CsCu3Co4Ge2O12 (P321) by r2SCAN+U => ΔE_f -1.4 eV/atom
Ba2InPaO6 (R-3) by DFT (r2SCAN) => ΔE_f -3.1 eV/atom
La3CBi (Cmmm) by DFT (r2SCAN) => ΔE_f -0.6 eV/atom
Cs2F (P63/mmc) by r2SCAN+rVV10 => ΔE_f -1.8 eV/atom
MgNi2Pt9Zn4 (Pmmm) by DFT (r2SCAN) => ΔE_f -0.5 eV/atom
NaLiZn2Ga2Si6S6 (C2/m) by r2SCAN+rVV10 => ΔE_f -0.7 eV/atom
MnTa2F12 (R-3) by r2SCAN+U+rVV10 => ΔE_f -3.4 eV/atom
L21 ScCu2In by DFT (r2SCAN) => ΔE_f -0.4 eV/atom
CrIr3 (P63/mmc) by DFT (r2SCAN) => ΔE_f -0.2 eV/atom
Cs3HI2 (Amm2) by r2SCAN+rVV10 => ΔE_f -1.3 eV/atom
Ag23Au(BO4)(AsO4)7 (P1) by DFT (r2SCAN) => ΔE_f -0.8 eV/atom
Ba3VSe5 (Pnma) by r2SCAN+rVV10 => ΔE_f -1.9 eV/atom
Co5Pt4 (P4/mmm) by DFT (r2SCAN) => ΔE_f -0.1 eV/atom
NiPtP4 (P-1) by r2SCAN+D4 => ΔE_f -0.6 eV/atom
MgMnSc4S8 (F-43m) by DFT (r2SCAN) => ΔE_f -2.0 eV/atom
NdCu3Ni4O12 (Immm) by DFT (r2SCAN) => ΔE_f -1.2 eV/atom
LuScSb2 (P-3m1) by r2SCAN+rVV10 => ΔE_f -1.1 eV/atom
C2H6ON2 (P21/c) by r2SCAN+rVV10 => ΔE_f -0.4 eV/atom
LiCdAlTe3 (C222) by r2SCAN+rVV10 => ΔE_f -0.7 eV/atom
Mg6Zr21C26 (Fm-3m) by DFT (r2SCAN) => ΔE_f -0.6 eV/atom
GeTa16Mo8Se47 (Cm) by DFT (r2SCAN) => ΔE_f -0.8 eV/atom
Pt3Pb7 (Im-3m) by DFT (r2SCAN) => ΔE_f -0.2 eV/atom
Cd2TeS (R3m) by DFT (r2SCAN) => ΔE_f -0.6 eV/atom
hexagonal MnPtGa (P63/mmc) by DFT (r2SCAN) => ΔE_f -0.7 eV/atom